ZnInAsSe [R3m], +4.5% biaxial strain in the (0001) plane by SevenNet-0 (machine-learned potential) -> cell volume per atom 28.3 Å³ per atom
Ti2HfS4Se2 [Cm], at 4 GPa by DFT-LDA -> cell volume per atom 18.2 Å³ per atom
Ba2AuAg3Sn4 [P-4m2] by BEEF-vdW -> cell volume per atom 28.2 Å³ per atom
Ga2B3N5 [Cm], under biaxial strain of -1.5% in the (010) plane by DFT (PBEsol) -> cell volume per atom 7.6 Å³ per atom
Cu2HfP2 [P-3m1], under biaxial strain of -1% in the (0001) plane by TM -> cell volume per atom 14.6 Å³ per atom
Hf3Ta3GeSi2 [P-62m] by DFT (PBEsol) -> cell volume per atom 17.4 Å³ per atom
Pb2GeMgTe4 [Cmmm] by PET-OMat-S (machine-learned potential) -> cell volume per atom 31.7 Å³ per atom
MnIr2Al3 [P4/mmm] by MACE-MPA-0 (machine-learned potential) -> cell volume per atom 13.3 Å³ per atom
Ta2WMoCo8 [P3m1] by SevenNet-l3i5 (machine-learned potential) -> cell volume per atom 12.4 Å³ per atom
CaCoGe [C2/m], at a pressure of 6 GPa by AM05 -> cell volume per atom 17.5 Å³ per atom
N [P-1], ε_[010] = -1.5%, uniaxial by rev-vdW-DF2 -> cell volume per atom 20.3 Å³ per atom
SiGeO4 [P21/c] by DFT (PBEsol) -> cell volume per atom 8.6 Å³ per atom